Simulation summary

Calculations on one CO molecule in SiO2 in a low-density amorphous state (at one cell's bottleneck, in a ring of 9 Si and 9 O atoms, centred 2.88 Å from the nearest atom of the undisturbed glass, closest contact C to O 2.85 Å) with r2SCAN+rVV10 (remark: not checked against measurements; the glass is a bond-switching model) yield a barrier to permeation (highest point of the easiest path through the glass, relative to the free gas) of -0.14 eV, a barrier to diffusion (highest point of the easiest path through the glass, relative to the lowest site) of 0.17 eV and a zero-point correction to the barrier to permeation of 0.03 eV. Calculations on one H2 molecule in Si27C18O45H54 model of organosilicate glass (SiCOH) with a methyl-to-silicon ratio of 2:3 (at one cell's bottleneck, in a ring of 13 Si and 13 O atoms, centred 1.39 Å from the nearest atom of the undisturbed glass, closest contact H to H 2.20 Å) with rev-vdW-DF2 on r2SCAN+rVV10 geometries (remark: not checked against measurements; the glass is a bond-switching model) yield a barrier to permeation (highest point of the easiest path through the glass, relative to the free gas) of 0.26 eV and a barrier to diffusion (highest point of the easiest path through the glass, relative to the lowest site) of 0.42 eV. With r2SCAN on r2SCAN+rVV10 geometries, we obtain for one Ne atom in organosilicate glass (SiCOH) with CH3/Si = 1 (Si22C22O33H66 model) (at one cell's bottleneck, centred 1.57 Å from the nearest atom of the undisturbed glass, closest contact Ne to H 2.44 Å) (remark: not checked against measurements; the glass is a bond-switching model; what the saddle joins is unconfirmed; the barrier is only a lower bound for its path; one of the path's saddles is unconfirmed, so the barrier may be too low) a barrier to permeation (highest point of the easiest path through the glass, relative to the free gas) of 0.21 eV and a barrier to diffusion (highest point of the easiest path through the glass, relative to the lowest site) of 0.26 eV.